DFT results

| crystal | system | functional | remark | result |
|---|---|---|---|---|
| indium substituting for hafnium near the interface of amorphous HfO2 on amorphous InGaZn4O7 | 0.7 Å from interface 1 in a-HfO2, coordinated by 5 O | HSE06 | one site in one model; a metastable level; involves a charge at which the stack's own anions bond to each other; this method missed its lab check | +1/0 trap level above the valence band edge of amorphous InGaZn4O7 1.64 eV; separation between the amorphous InGaZn4O7 conduction-band edge and the +1/0 trap level, EC − Et 0.84 eV; +1/0 trap level above the valence band edge of amorphous HfO2 1.36 eV; separation between the amorphous HfO2 conduction-band edge and the +1/0 trap level, EC − Et 4.19 eV |
| W_Zn-H complex near the a-Al2O3/a-InGaZn4O7 interface | at a depth of 0.0 Å in amorphous Al2O3 from interface 1 | HISS | one site in one model; one charge is only metastable; the glass itself may hold the carrier; the passivant doesn't stay bonded at the defect; includes a wider rearrangement of the stack; its depth differs with its charge; the same calculation in HSE06 missed its lab check | +2/+1 trap level above the valence band edge of amorphous InGaZn4O7 4.25 eV |